DFT results

## alpha-cristobalite SiO2 (101) surface, single silanol coverage 4.9 /nm², reaction O-SiCl3* + H → O-SiCl2* + HCl (ligand's removal by a hydrogen atom; following O-H* + SiCl4 → O-SiCl3* + HCl; the grafted Si is bonded to one O of the surface), 1.63 nm² cell
transition-state theory on ωB97M-V//r²SCAN+rVV10 with a CCSD(T) cluster correction results
remark: not checked against measurements
log10(rate/s⁻¹) per free site from the gas at 1 Torr, 100 °C: -6.9
log10(rate/s⁻¹) per free site from the gas at 1 Torr, 200 °C: -4.2
log10(rate/s⁻¹) per free site from the gas at 1 Torr, 300 °C: -2.5
log10(rate/s⁻¹) per free site from the gas at 1 Torr, 400 °C: -1.3

## (2×1)-reconstructed Si(100) with OH/H-capped dimers (one of each per dimer), every OH on the same side of the row, etch step (*Si)2(*SiH)Si(OH) + HBr(g) → (*Si)2SiBr(OH) + *SiH2 (HBr breaking the Si-Si dimer bond), 1.18 nm² cell
transition-state theory on RPBE//r²SCAN+rVV10 results
remark: r2SCAN+rVV10 missed its lab check on barriers
log10(rate/s⁻¹) per free site, from the gas at 1 Torr and 25 °C: -15.7
log10(rate/s⁻¹) per free site, from the gas at 1 Torr and 250 °C: -7.9
log10(rate/s⁻¹) per free site, from the gas at 1 Torr and 600 °C: -3.6

## otherwise H-covered Si(001)-2×1, reaction SiH3CH3(g) → SiH3* + CH3* (dissociative adsorption; SiH3 goes to the Ge atom and CH3 to the Si atom) at the two atoms of one dimer (bare Si and bare Ge), 2.36 nm² cell
transition-state theory on r²SCAN+rVV10 results
remark: this method missed its lab check on barriers
log10(rate/s⁻¹) per free site from the gas at 1 Torr, 400 °C: -5.3
log10(rate/s⁻¹) per free site from the gas at 1 Torr, 600 °C: -3.7
log10(rate/s⁻¹) per free site from the gas at 1 Torr, 800 °C: -2.7
log10(rate/s⁻¹) per free site from the gas at 1 Torr, 1000 °C: -1.9
log10 of the surface reaction rate constant in s⁻¹, starting from the adsorbed state, at 400 °C: 1.7
log10 of the surface reaction rate constant in s⁻¹, starting from the adsorbed state, at 600 °C: 4.1